Simulation summary

Within r2SCAN+rVV10, the reaction Hf-O-H* + GaMe3 → Hf-O-GaMe2* + CH4 (next cycle's ligand exchange; following O-H* + HfCl4 → O-HfCl3* + HCl and then O-HfCl3* + H2O → O-HfCl2(OH)* + HCl and then O-HfCl2(OH)* + H2O → O-HfCl(OH)2* + HCl and then O-HfCl(OH)2* + H2O → O-Hf(OH)3* + HCl; the grafted Hf is bonded to one O and one OH of the surface) on α-cristobalite SiO<sub>2</sub>(101) with single silanols (one OH per surface Si) at 4.9 per nm² (1.63 nm² simulation cell) (remark: this method missed its lab check on barriers) is found to have an activation barrier (from the adsorbed state) of 0.74 eV, a transition-state energy (relative to the separated reactants) of -0.15 eV, a reverse barrier (from the adsorbed products) of 1.44 eV and an overall barrier (largest rise from any state to a later one, desorption included) of 0.74 eV. Mo(CO)6 adsorbed on the clean MgO(100) surface (intact molecule, surface coverage 0.71 nm^-2) was studied in RPBE-D3//r2SCAN+rVV10 (remark: not checked against measurements; a bond of the surface opens), where its adsorption energy (negative if bound) equals -0.26 eV.